DFT results

amorphous In-Ga oxide (In:Ga = 1:1), In atom (with a share of the trapped electrons; neighbours O at 2.21, 2.21, 2.24 and 2.50 Å; H at 2.03 Å; nearest metal Ga at 2.71 Å; 1.71 Å from the defect) at an O vacancy with one H 2.1 Å away (charge -1; as H on metal; the missing O was bonded to 1 In and 2 Ga; the metals nearest to the vacant site are Ga at 1.4 Å, In at 1.7 Å, Ga at 2.5 Å, Ga at 3.4 Å and Ga at 3.4 Å) | LAK on r2SCAN geometries (remark: such values missed their lab check, which had only other elements; a learned potential made the glass; the structure isn't a minimum in HSE06; metals trap two of the electrons, and in HSE06 such forms are almost never as stable as charge +1) | quadrupole coupling C_Q of ¹¹⁵In -260 MHz | field-gradient asymmetry η 0.76
oxidation by aqueous ClO⁻ of the Si-Si bond at a (100)-like Si(OH)F-Si edge site of the H-terminated Si10 cage model of silicon, 3 further explicit waters, etchant at 1 mol/L, an alternative to the lowest path found, one-step oxidation | ωB97M-V/C-PCM//B3LYP-D4 (remark: this method missed its lab check; only the oxidant's O transfer was searched, and its Cl transfer may be much faster) | Gibbs energy barrier at 25 °C (largest rise from the reactants or any minimum reached first) 31.8 kJ/mol
bare, unpassivated (-111) surface of the monoclinic polymorph of ZrO2, surface O atom (bonded to 2 Zr, and to C of the adsorbate; level with the adsorbate-free surface's top heavy atom) beside intact adsorbed EtCOOH, coverage 0.75 per nm² | r2SCAN+rVV10 (remark: at best metastable, as a reacted form is lower; a bond of the surface opens) | shortest bond length O-Zr 2.17 Å | longest bond length O-Zr 2.21 Å | bond length O-C (to the adsorbate) 1.42 Å
4H-silicon carbide, Sc replacing Si complexed with B replacing C (Sc_Si–B_C), 4H polytype, charge -1, spin 1/2, on the hexagonal site of C and the quasi-cubic site of Si, about Cs symmetry, nucleus: Si with 4 C at 1.88 to 1.89 Å, 3.28 Å from the atom with the most spin | HSE | net spin on the atom (in its Voronoi cell) 0.002 electrons | net s spin on the atom (in its PAW sphere) 0.001 electrons
amorphous gallium-zinc oxide (1:5 Ga:Zn), O atom (bonded to 4 Zn; 3.70 Å from the defect) at interstitial H (charge -1; as a hydroxyl; nearest metals Zn at 2.3 Å, Zn at 2.3 Å, Zn at 2.4 Å, Zn at 2.4 Å and Zn at 2.5 Å) | r²SCAN (remark: not checked against measurements; a learned potential made the glass; it may ionize in a larger cell; metals trap two of the electrons, and in HSE06 such forms are almost never as stable as charge +1; includes a lasting rearrangement of the glass; without the cell's charged background, about 0.2 eV higher per unit of positive charge; with the core hole its sign may differ) | initial-state O 1s binding-energy shift (relative to its element's mean in the defect-free film) 0.09 eV | initial-state O 1s binding-energy shift (relative to the same atom without the defect) -0.24 eV
wurtzite AlN (P63mc), Re on Al's site, net spin 1 μB at charge +1 and 0 μB at charge 0 | DD-r2SCAN (remark: such values missed their lab check) | relaxation energy (charge +1, from the geometry of charge 0) 0.76 eV | Huang Rhys factor (charge +1, from the geometry of charge 0) 18 | effective phonon energy (charge +1, along the +1/0 configuration coordinate) 35 meV | relaxation energy (charge 0, from the geometry of charge +1) 0.74 eV | Huang Rhys factor (charge 0, from the geometry of charge +1) 17 | effective phonon energy (charge 0, along the +1/0 configuration coordinate) 35 meV
adsorbate-free rutile-type TiO2(110), ordered monolayer of the phosphonic acid C11H23O3P (R-PO(OH)2 → RPO3H* + H*, R = undec-10-enyl, H* on a surface anion), 2.61 molecules per nm², 1 per cell | rev-vdW-DF2 (remark: not checked against measurements; sensitive to the slab's thickness) | reaction energy per molecule (from the uncoated surface and the gas, negative if favourable) -3.37 eV | reaction energy per area (from the uncoated surface and the gas, negative if favourable) -8.8 eV/nm²
Ge(100)-(2×1), with one OH and one H on each dimer, and every OH on the same side of the row, C atom (in C9H17N2Zr; bonded to 3 H and N; one of 4 alike) of the adsorbed product of the step O-H* + ZrCp(NMe2)3 → O-Zr(C5H5)(NMe2)2* + HNMe2, coverage 0.78 per nm² | HSE06 ΔSCF on r2SCAN+rVV10 geometries (remark: not checked against measurements; the product may have lower forms) | core-level C 1s binding-energy shift (relative to C bonded to 3 H and N in gaseous ZrCp(NMe2)3) -0.89 eV
the gas-phase dissociative electron attachment e⁻ + RuH(iPr-amd)(CO)2 → RuH(CO)2⁻ + iPr-amd, iPr-amd: N,N'-diisopropylacetamidinato | PBE0-D3(BJ)//ωB97X-D3(BJ) (remark: not checked against measurements) | thermochemical threshold energy at 0 K 2.51 eV
excess argon atom in a-Ti35Al15N50, in one cell, at the most stable site, with nearby atoms Ti 2.57, Ti 2.58, Ti 2.58, N 2.69, Al 2.71, N 2.72, N 2.83, N 2.83, N 2.85, Ti 3.01, Ti 3.06, Ti 3.16 Å away, without zero-point energy | r²SCAN (remark: not checked against measurements; a most stable site has a host atom moved to another place, and a lower one may have been missed; a learned potential made the glass) | solution energy at the most stable site (per atom, from Ar gas) 3.53 eV
the gas-phase ligand exchange TaH3Cl2 + AlH3 → TaH4Cl + AlH2Cl | ωB97X-D3(BJ) | reaction entropy at 298 K and 1 bar 19.7 J/(mol K) | zero-point contribution to the reaction enthalpy -2.5 kJ/mol
zinc-blende BP (F-43m), K on B's site | r²SCAN | unpaired electrons (charge +1) 1 | unpaired electrons (charge 0) 0.0 | unpaired electrons (charge -1) 1 | unpaired electrons (charge -2) 0.0 | local moment on the K atom (charge +1, in its PAW sphere) 0.05 μB | local moment on the K atom (charge -1, in its PAW sphere) 0.01 μB